DFT results

[MS0] Au3Zn13 in Amm2, neutral Zn_Au center (next to 1 Au and 11 Zn), 32-atom cell: N(E) within ~0.4 eV of EF = 0.284 states/eV per atom
[r2SCAN] VIrCo in P6_3/mmc, Pt_Co center, 1 in 12: N(E) within ~0.4 eV of EF = 0.712 states/eV per atom
[HSE06] BaCu3S3 in R-3, neutral Va_S center, 28-atom cell: N(E) within ~0.4 eV of EF = 0.335 states/eV per atom
[r2SCAN+rVV10] NbRhCo2 in P4/mmm, Fe substituting for Rh, 1 in 8 (remark: doubtful: the cells may differ in a second way, such as a distortion that only some of them made, so their differences needn't come from the stated change): N(E) within ~0.4 eV of EF = 0.677 states/eV per atom